[MACE-MPA-0 (machine-learned potential)] NbNiSi (I4/mmm): ΔE_f = -0.69 eV/atom
[HSE06 hybrid DFT] NbZn2Mg (P4/mmm) (remark: doubtful: it includes the strain energy of another functional's geometry): ΔE_f = -0.05 eV/atom
[optB86b-vdW] NbWB (Cmcm): ΔE_f = -0.51 eV/atom
[WC] gallium antimonate (F-43m): ΔE_f = -1.01 eV/atom
[HSE06 hybrid DFT] ScPd4CuGa2 (P4/mmm): ΔE_f = -0.82 eV/atom
[PET-OMat-S (machine-learned potential)] Cs2CaBr2I2 (I4/mmm): ΔE_f = -1.92 eV/atom
[HSE06 hybrid DFT] InAlB2P4 (Pmm2): ΔE_f = -0.16 eV/atom
[SCAN+rVV10] Cd2Hg3S3Se2 (Imm2) (remark: doubtful: it includes the strain energy of another functional's geometry): ΔE_f = -0.39 eV/atom
[DFT-LDA] In2B3As2Sb3 (Imm2) (remark: doubtful: it includes the strain energy of another functional's geometry): ΔE_f = 0.36 eV/atom
[GGA-PBEsol] SrLiSb (P-6m2): ΔE_f = -0.88 eV/atom
[DFT-LDA] Ga5Al3N7As (P3m1) (remark: doubtful: it includes the strain energy of another functional's geometry): ΔE_f = -0.88 eV/atom
[DFT-LDA] LaInTe2 (R3m): ΔE_f = -0.95 eV/atom
[vdW-DF-C09] W3N (P6322): ΔE_f = -0.25 eV/atom
[r2SCAN meta-GGA] Sc2RhSn (P4/mmm): ΔE_f = -0.82 eV/atom
[BLYP] SrTiP2O8 (P-3): ΔE_f = -2.78 eV/atom
[r2SCAN meta-GGA] Ti3RuPd4 (P4/mmm): ΔE_f = -0.68 eV/atom
[r2SCAN meta-GGA] infinite-layer SrCuO2: ΔE_f = -1.95 eV/atom
[DFT-LDA] cobalt digermanide (Fm-3m): ΔE_f = -0.14 eV/atom
[r2SCAN meta-GGA] CuSbTe (Pnma): ΔE_f = -0.08 eV/atom
[PET-MAD-S 1.6 (machine-learned potential)] Cs2Ba2BiSb (P-4m2): ΔE_f = -0.85 eV/atom
[PET-OMat-S (machine-learned potential)] CuAl4Si (R-3m): ΔE_f = -0.05 eV/atom
[vdW-DF-cx] ScCoNi2B2 (Cccm): ΔE_f = -0.57 eV/atom
[r2SCAN+rVV10] FeSnF6 (R-3): ΔE_f = -2.60 eV/atom
[rVV10] VWO5 (P4/n): ΔE_f = -2.39 eV/atom
[RPA@r2SCAN] LiSbTe2 (P4mm): ΔE_f = -0.48 eV/atom
[MACE-MPA-0 (machine-learned potential)] TaPd4 (I4/m): ΔE_f = -0.42 eV/atom
[HSE06 hybrid DFT] Fe2Co3Sn (P-3m1): ΔE_f = -0.30 eV/atom
[DFT-LDA] Ga3AlN2As2 (R3m) (remark: doubtful: it includes the strain energy of another functional's geometry): ΔE_f = -0.27 eV/atom
[PET-OMAD-S (machine-learned potential)] In6P5As (Pmm2): ΔE_f = -0.20 eV/atom
[RPA@r2SCAN] Ti2MoRu (P4/mmm): ΔE_f = -0.38 eV/atom
[DFT-LDA] InGaB2As3Sb (Cm): ΔE_f = 0.13 eV/atom
[HSE06 hybrid DFT] Ga2S2Te (Cc): ΔE_f = -0.64 eV/atom